First-principles data

When Ti2TaZnC [P4/mmm] is calculated with r2SCAN, the mean interband ε2 from 800 to 2500 nm is 20. We ran r2SCAN on ZrRb2F6 [P-3m1] and found that its bulk over shear modulus is 1.89, its longitudinal sound speed is 3.45 km/s, its transverse sound speed is 1.92 km/s, its mean sound speed is 2.14 km/s, its Debye temperature is 247 K and its minimum lattice thermal conductivity is 0.61 W/(m K). We ran r2SCAN on Ir5Sc3Si2 [P4/mbm] and found that its reflectance (450 nm) is 46 %, its reflectance (550 nm) is 48 %, its reflectance (633 nm) is 59 % and its reflectance (650 nm) is 60 %. When TbH2Br [R-3m] is calculated with HSE06 (remark: 4f levels left out), the computed band gap is 2.39 eV. When BaK2SbH [P4/mmm] is calculated with r2SCAN+rVV10 shifted to the HSE06 gap, the computed onset above band gap is 0.12 eV, the onset of direct absorption at 10 per μm is 1.92 eV, the direct absorption at 589 nm is 13 per μm and the efficiency of an ideal solar cell 0.5 μm thick by direct absorption is 28.5 %. We ran r2SCAN on Sc2SbO [Pmmn] and found that its bulk modulus is 103 GPa. We ran r2SCAN on AlTi4Si7 [I-4m2] and found that its mean Bader basin volume (Ti) is 10.0 Å³, its mean Bader basin volume (Al) is 8.8 Å³ and its mean Bader basin volume (Si) is 17.6 Å³. We ran r2SCAN+rVV10 on TcCu2KCl8 [P-1] and found that its computed band gap is 0.39 eV. We ran r2SCAN on Pd2ZrSi2 [Cmc21] and found that its electrons per atom (filled shells, Zr 4d) is 3.1, its band centre from the Fermi level (filled shells, Zr 4d) is -2.34 eV, its electrons per atom (filled shells, Pd 4d) is 9.2, its band centre from the Fermi level (filled shells, Pd 4d) is -4.32 eV, its electrons per atom (filled shells, Si 3p) is 2.9 and its band centre from the Fermi level (filled shells, Si 3p) is -4.12 eV. When CuCeRbCl6 [P-1] is calculated with HSE06, the computed band gap is 1.32 eV. We ran r2SCAN+U on InMnO3 [P21/m] and found that its net magnetic moment is 0.00 μB/atom. When AgCuLa2 [Pmc21] is calculated with r2SCAN, the field gradient Vzz (Cu) is -4.44 ×10²¹ V/m², the field gradient's asymmetry (Cu) is 0.28, the quadrupole coupling size (Cu) is 23.6 MHz, the highest NQR line (Cu) is 12.0 MHz, the field gradient Vzz (Ag) is -10.9 ×10²¹ V/m² and the field gradient's asymmetry (Ag) is 0.25. We ran r2SCAN on MoAm2Ra3O9 [P-3m1] and found that its net magnetic moment is 0.80 μB/atom. We ran r2SCAN on CuYPH [P4/nmm] and found that its electrons per atom (filled shells, Y 4d) is 2.1, its band centre from the Fermi level (filled shells, Y 4d) is -4.04 eV, its electrons per atom (filled shells, Cu 3d) is 9.7, its band centre from the Fermi level (filled shells, Cu 3d) is -3.74 eV, its electrons per atom (filled shells, P 3p) is 4.1 and its band centre from the Fermi level (filled shells, P 3p) is -3.96 eV. We ran r2SCAN with spin–orbit coupling on Y2NaKCl8 [P2/m] and found that its valence spin splitting is 0.00 meV, its valence spin splitting coefficient α is 0.00 eV Å, its conduction spin splitting is 0.00 meV and its conduction spin splitting coefficient α is 0.00 eV Å. We ran r2SCAN+rVV10 on LiCs2AsBr6 [Fm-3m] and found that its mean Bader charge (Cs) is 0.85 e, its mean Bader charge (Li) is 0.91 e, its mean Bader charge (As) is 1.09 e and its mean Bader charge (Br) is -0.62 e. We ran r2SCAN+rVV10 on Rb3Tl2NpSe6 [C2/m] and found that its magnetisation is 0.10 T and its spin polarisation at Fermi level is 10 %. We ran r2SCAN on W4AlSe8 [F-43m] and found that its mean electron effective mass is 3.40 m_e. When Lu3SnC [Pm-3m] is calculated with r2SCAN, the nearest neighbours (Lu–C) is 2.36 Å and the nearest neighbours (Lu–Sn) is 3.34 Å. We ran r2SCAN on PdRh6Mo [P4/mmm] and found that its states at the Fermi level is 0.95 per eV per atom. We ran r2SCAN+rVV10 on K6H2I3Cl [C2/m] and found that its mean Bader basin volume (K) is 23.6 Å³, its mean Bader basin volume (H) is 27.2 Å³, its mean Bader basin volume (I) is 57.5 Å³ and its mean Bader basin volume (Cl) is 40.1 Å³. When K2Te2O7 [Imma] is calculated with r2SCAN, the computed least direct gap is 1.39 eV and the computed band gap with spin-orbit coupling is 1.22 eV. We ran r2SCAN on Al3Zr2C4 [P63/mmc] and found that its reflectance (450 nm) is 30 %, its reflectance (550 nm) is 33 %, its reflectance (633 nm) is 36 % and its reflectance (650 nm) is 37 %. We ran r2SCAN on Hf2EuN3 [P-3m1] and found that its magnetisation is 1.04 T and its spin polarisation at Fermi level is 15 %.